YGe<sub>2</sub> (Cmmm, #65) was studied in r2SCAN, where its Y-4d N(E<sub>F</sub>) per eV per Y atom equals 0.31, its Ge-4s N(E<sub>F</sub>) per eV per Ge atom equals 0.053 and its Ge-4p N(E<sub>F</sub>) per eV per Ge atom equals 0.19.
Within r2SCAN+rVV10, GdSiI (P-3m1, #164) is found to have an absolute value of the spin moment μ<sub>S</sub> at the Gd site (SOC included) of 7.05 μ_B.
Within r2SCAN, the 193Ir Mössbauer parameters of IrPd<sub>3</sub>Ga<sub>4</sub> (R3, #146) is found to have an Ir isomer shift relative to Ir metal of -0.91 mm/s.
CmCoH6 (R-3m) was studied in r2SCAN, where its zz component of the Co electric-field-gradient tensor in its principal axis system equals -1.36 ×10²¹ V/m², its Co-site field-gradient asymmetry parameter equals 0.00, its unsigned quadrupole coupling constant (QCC) of Co equals 13.8 MHz, its max. NQR freq. (Co) equals 2.96 MHz, its zz component of the H electric-field-gradient tensor in its principal axis system equals 1.08 ×10²¹ V/m² and its H-site field-gradient asymmetry parameter equals 0.37.
Within r2SCAN, Sc6FeCo (I4/mmm) is found to have an imaginary dielectric function ε<sub>2</sub> (interband only) at 0.5 eV of 30, an imaginary dielectric function ε<sub>2</sub> (interband only) at 0.75 eV of 38, an imaginary dielectric function ε<sub>2</sub> (interband only) at 1 eV of 37, an imaginary dielectric function ε<sub>2</sub> (interband only) at 1.25 eV of 25, an imaginary dielectric function ε<sub>2</sub> (interband only) at 1.5 eV of 21 and an imaginary dielectric function ε<sub>2</sub> (interband only) at 2 eV of 13.
TaNb<sub>2</sub>Si<sub>6</sub> (C222, #21) was studied in r2SCAN, where its avg. Im ε<sub>inter</sub> for λ from 800 to 2500 nm equals 15.
Within r2SCAN, Rh<sub>8</sub>Zn (I4/mmm, #139) is found to have a bulk resistivity times mean free path along the axis where the product is largest of 7.87 ×10⁻¹⁶ Ω m² and a degree of transport spin polarisation of 34 %.
Within r2SCAN, LaZnTl (P6<sub>3</sub>/mmc, #194) is found to have a mean net atomic charge of La from Bader analysis of 1.44 e, a mean net atomic charge of Zn from Bader analysis of -0.29 e and a mean net atomic charge of Tl from Bader analysis of -1.15 e.